Computed values

According to r2SCAN+rVV10, the reaction C8H20NSi* + H2 → SiMe2(nBu)(NMe2) + H* at a full inhibitor layer of butyl(dimethylamino)dimethylsilane (bound by SiMe2(nBu)(NMe2) → SiC8H20N* + ½ H2; 2.0 per nm²) on clean W(110) surface (1.48 nm² of surface per supercell) has a transition-state Bader charge of the reacting C atom of -1.00 e and a transition-state Bader charge of the reacting N atom of -1.45 e.
According to r2SCAN+rVV10, tricarbonyl(2,3-dimethylbutadiene)ruthenium adsorbed on clean c-TaN(100), distorted (1.54 nm² of surface per supercell) (remark: includes a rearrangement of the surface; its electronic state is in doubt; the adsorbed molecule has a nearly broken bond; the ideal slab's distortion is peculiar to this cell) has a d(C_ads–Ta_surf), shortest of 2.20 Å, a d(O_ads–Ta_surf), shortest of 2.14 Å, a Δd_max(Ru–C)/d0 upon adsorption of 47 % and a total Bader charge of the adsorbed molecule of -1.98 e.